## LaPt (Cmcm), (010) surface, ending in Pt over La
r2SCAN results
outward relaxation of surface Pt atoms relative to the slab center: -0.20 angstrom